First-principles data

Compound, Space group, Theory, Mass per unit volume [g cm⁻³], E_compound − E_competing phases [meV/atom], Cohesive energy E_c [eV per atom], experimental value
wolframite-type scandium orthotantalate, No. 13, r2SCAN+rVV10, 6.95, -74, 7.52, -
ZnYCsTe₃, No. 63, r2SCAN, 5.02, -22, 3.50, "density 5.229 g/cm³ (orthorhombic, 153 K, X-ray density)"